First-principles data

formula & space group & system & theory & remark & conduction-band effective mass [m₀] & experimental value \\
\hline
β-SrCN2 & #166 & under biaxial strain of -0.8% in the (0001) plane & mBJ & - & 0.85 & - \\
TiSiC2 & #115 & - & PBEsol & - & 0.50 & - \\
CsZnCl3 (cesium zinc chloride) & #221 & - & mBJ & - & 0.34 & - \\
cubic BaCl2 & Fm-3m & at 2 GPa & LDA & - & 0.81 & - \\
2H-AlN & - & +2% biaxial (0001) strain at constant perpendicular cell length & LDA & - & 0.30 & - \\
HfNiSi & F-43m & - & LDA & - & 0.61 & - \\
fluorite CaF2 & - & under biaxial strain of -3% in the (001) plane & PBE+D3(BJ) & - & 0.57 & - \\
NaCl-type BaS & - & under biaxial strain of +1.5% in the (111) plane & revPBE & - & 0.46 & - \\
AlBN2 & #115 & +1.5% shear, axes [001] and [100] & PBEsol & - & 0.41 & - \\
cuprite Cu2O & - & under biaxial strain of -0.5% in the (001) plane & PBE+D3 & - & 0.95 & unstrained Cu2O (Pn-3m): electron mass 0.98 m_e \\
MgGeN2 & #156 & under biaxial strain of -3% in the (0001) plane & PBE+D3 & - & 0.15 & - \\
RbBiS2 (rubidium bismuth sulfide) & #166 & - & revPBE & - & 0.25 & - \\
ordered Ge0.25Si0.75 & #156 & -0.5% [0001] uniaxial strain & SCAN & - & 0.28 & - \\
NaMgAs (sodium magnesium arsenide) & #129 & under biaxial strain of -2% in the (001) plane & TASK & doubtful & 0.36 & - \\
B3 ZnO & - & under biaxial strain of +1% in the (001) plane & r2SCAN & - & 0.18 & unstrained ZnO (P63mc): electron mass 0.27 m_e (mean value) \\
ScAlGaN3 & P3m1 & - & PBE & - & 0.47 & - \\
calcite CaCO3 & R-3c & at 20 GPa & PBEsol & doubtful & 1.50 & - \\
BaCO3 & R3m & +1.5% uniaxial strain along [0001] & PBE & - & 0.89 & - \\
B2AsN & #115 & - & GFN1-xTB (tight binding) & - & 0.43 & - \\
ScGaAl2N4 (scandium gallium aluminum nitride) & #99 & - & PBEsol & doubtful & 0.22 & - \\
Pb3STe2 & P-3m1 & - & PBEsol & - & 0.12 & - \\
zinc-blende GaP & - & +1.6% biaxial (001) strain at constant perpendicular cell length & r2SCAN & - & 0.33 & GaP (F-43m): electron mass 0.25 m_e (n-type, cyclotron mass, B along [100], pulsed-field cyclotron resonance) \\
ordered Cs0.75Na0.25F & #221 & - & PBEsol & - & 0.50 & - \\
Ga2InP3 & P3m1 & - & r2SCAN & - & 0.11 & - \\